Simulation summary

Calculations on an O atom (bonded to 1 Ga and 3 Zn; 3.08 Å from the defect) at interstitial H (charge -1; as a hydroxyl; nearest metals Ga at 2.5 Å, Ga at 2.5 Å, Ga at 2.5 Å, Zn at 2.6 Å and Ga at 3.2 Å) in gallium zinc oxide (amorphous, 5 Ga per 1 Zn) with HSE06 on r2SCAN geometries (remark: such values missed their lab check; a learned potential made the glass; metals trap two of the electrons) yield a C_Q (e²qQ/h) of ¹⁷O of -2.49 MHz.
With r²SCAN, we obtain for an O atom (bonded to 3 In and 1 Zn; 3.06 Å from the defect) at interstitial H (charge -1; as a hydroxyl; nearest metals Zn at 2.2 Å, In at 2.3 Å, In at 2.4 Å, In at 2.6 Å and Zn at 2.7 Å) in indium zinc oxide (amorphous, 2 In per 1 Zn) (remark: such values missed their lab check; a learned potential made the glass; it may ionize in a larger cell; metals trap two of the electrons, and in HSE06 such forms are almost never as stable as charge +1; includes a lasting rearrangement of the glass; the sign means little, as η is near 1) a C_Q (e²qQ/h) of ¹⁷O of 1.84 MHz and a η_Q of 0.96.
With LAK on r2SCAN geometries, we obtain for an O atom (bonded to 1 In and 3 Ga; to 2 In and 2 Ga without the defect; 3.95 Å from the defect) at an O vacancy (charge +2; the missing O was bonded to 2 In and 1 Ga; nearest metals In at 1.6 Å, Ga at 2.6 Å, In at 2.6 Å, Ga at 3.1 Å and Ga at 3.6 Å) in amorphous In-Ga oxide (In:Ga = 1:2) (remark: such values missed their lab check; a learned potential made the glass; includes a lasting rearrangement of the glass; the sign means little, as η is near 1) a C_Q (e²qQ/h) of ¹⁷O of 2.37 MHz.
Calculations on an O atom (bonded to 3 In at 2.06 to 2.12 Å) in indium gallium oxide (amorphous, 2 In per 1 Ga) (quenched sample no. 7, free of defects) with LAK on r2SCAN geometries (remark: such values missed their lab check; a learned potential made the glass) yield a C_Q (e²qQ/h) of ¹⁷O of 5.23 MHz.
Calculations on an O atom (of a hydroxyl; neighbours Ga at 1.95 Å (which has 5 O), Ga at 2.18 Å (5 O); H at 0.965 Å; 0.97 Å from the defect) at interstitial H (charge -1; as a hydroxyl; nearest metals Ga at 2.6 Å, Ga at 2.7 Å, Ga at 2.8 Å, Ga at 2.9 Å and Ga at 3.0 Å) in indium gallium oxide (amorphous, 1 In per 5 Ga) with HSE06 on r2SCAN geometries (remark: such values missed their lab check; a learned potential made the glass; metals trap two of the electrons, and in HSE06 such forms are almost never as stable as charge +1; includes a lasting rearrangement of the glass) yield a C_Q (e²qQ/h) of ¹⁷O of -7.05 MHz and a η_Q of 0.37.
Calculations on an O atom (bonded to 1 Ga and 2 Zn; 3.55 Å from the defect) at interstitial H (charge +1; as a hydroxyl; nearest metals Ga at 2.4 Å, Zn at 2.6 Å, Ga at 2.7 Å, Zn at 2.9 Å and Ga at 3.1 Å) in gallium zinc oxide (amorphous, 1 Ga per 1 Zn) with r²SCAN (remark: such values missed their lab check; a learned potential made the glass) yield a C_Q (e²qQ/h) of ¹⁷O of 2.54 MHz and a η_Q of 0.45.
Calculations on an O atom (bonded to 3 Ga at 1.85 to 1.98 Å) in amorphous phase of In-Ga-Zn-O with 1:4:1 cation stoichiometry (quenched sample no. 3, free of defects) with LAK on r2SCAN geometries (remark: such values missed their lab check; a learned potential made the glass) yield a C_Q (e²qQ/h) of ¹⁷O of 4.71 MHz.
Calculations on an O atom (bonded to 1 In and 2 Ga; to 2 In and 2 Ga without the defect; 2.40 Å from the defect) at an O vacancy (charge +2; the missing O was bonded to 3 In and 1 Ga; nearest metals In at 2.3 Å, In at 2.4 Å, Ga at 2.4 Å, In at 2.5 Å and Ga at 3.7 Å) in amorphous phase of In-Ga-Zn-O with 3:2:1 cation stoichiometry with HSE06 on r2SCAN geometries (remark: such values missed their lab check; a learned potential made the glass) yield a C_Q (e²qQ/h) of ¹⁷O of 3.89 MHz.
With HSE06 on r2SCAN geometries, we obtain for an O atom (bonded to 2 In and 1 Zn; to 3 In and 1 Zn without the defect; 3.57 Å from the defect) at an O vacancy (charge 0; the missing O was bonded to 2 In and 1 Zn; nearest metals Zn at 1.3 Å, In at 2.1 Å, In at 2.2 Å, Ga at 2.9 Å and Ga at 3.0 Å) in amorphous phase of In-Ga-Zn-O with 2:1:3 cation stoichiometry (remark: such values missed their lab check; a learned potential made the glass) a C_Q (e²qQ/h) of ¹⁷O of 4.65 MHz.
Calculations on an O atom (bonded to 2 Ga and 1 Zn; 3.22 Å from the defect) at an O vacancy (charge 0; the missing O was bonded to 3 Ga; nearest metals Ga at 1.4 Å, Ga at 1.6 Å, Ga at 2.0 Å, Zn at 3.4 Å and Ga at 3.5 Å) in gallium zinc oxide (amorphous, 2 Ga per 1 Zn) with r²SCAN (remark: such values missed their lab check; a learned potential made the glass) yield a C_Q (e²qQ/h) of ¹⁷O of -4.81 MHz and a η_Q of 0.89.